At the r2SCAN with spin–orbit coupling + Boltzmann transport with a constant mean free path level, B2 ScRu (r²SCAN geometry) (remark: the same calculation in r2SCAN missed its lab check) shows an apparent carrier density from the size of the mean Hall coefficient at 295 K of 6.97 ×10²² cm⁻³ and a Hall mobility at 295 K per nm of mean free path of 1.35 cm²/(V s). At the r2SCAN with spin–orbit coupling + Boltzmann transport with a constant mean free path level, YCu4In (F-43m, No. 216) (r²SCAN geometry) (remark: the same calculation in r2SCAN missed its lab check; its Fermi surface is small, so slight doping could change this greatly) shows an apparent carrier density from the size of the mean Hall coefficient at 295 K of 1.57 ×10²² cm⁻³ and a Hall mobility at 295 K per nm of mean free path of 0.153 cm²/(V s).